Task: estimate the vdW-DF-cx result for PtPd₂Fe [No. 123].
Answer: net spin moment 1.1 μB per atom

Q: What does r2SCAN meta-GGA give for SnAu₆Sb [No. 225]?
A: The ρ is 15.32 g cm⁻³, the nearest-neighbor distance averaged over all atoms is 3.009 angstrom, the unit-cell edge length a is 8.511 angstrom and the ⟨d⟩ from the Au site to its 12 NNs is 3.009 angstrom.

Experimentally, unstrained InN (zincblende, F-43m) has a band gap of 0.61 eV (direct).
Task: estimate the HSE06 hybrid DFT result for cubic indium nitride (+2.4% biaxial strain in the (001) plane).
Answer: computed minimum direct energy gap 0.299 eV

Q: What does WC give for PdCs₂Te₂ [No. 71]?
A: The electron effective mass m* is 0.62 mₑ.